First-principles data

Q: What does B3PW91 give for In4P2AsSb (#156) (remark: doubtful: the run may have ended in a false, metastable or unconverged electronic or spin state)?
A: The calculated VBM–CBM gap is 0.61 eV.